Simulation summary

At the r2SCAN meta-GGA level, LiYI4(021) surface (space group P2/c) (remark: perhaps lowered by a distortion) shows an E_surf of 0.1 J/m^2.
At the r2SCAN meta-GGA level, Sc5Ge3 (space group P63/mcm) (remark: another defect is cheaper) shows a lowest antisite pair formation energy of 5.25 eV.
At the r2SCAN meta-GGA level, CaFe2O4-type CaV2O4 shows a magnetization M of 0.0 μB per atom.
According to r2SCAN meta-GGA, Y8Sc23TiO48 (space group P2) (remark: the magnetic order is undecided) has a magnetization M of 0.0 μB per atom.